DFT results

- SiO$_2$(101) (α-cristobalite, 4.9 single silanols/nm²), band of the rock of CH3 bonded to Si (the 3rd highest in wavenumber of 3 such; one mode per cell) at the reacting site before the step O-SiMe3* + InMe3 → O-InMe2* + SiMe4 (earlier: SiMe3(NMe2) binds at O-H and loses NMe2 as HNMe2), 1.6 nm² cell: r²SCAN+rVV10 (remark: not checked against measurements; less sure, as it couples to atoms that were held) infrared intensity I$_⊥$ (per cell, field perpendicular to the surface plane) 0.1 km/mol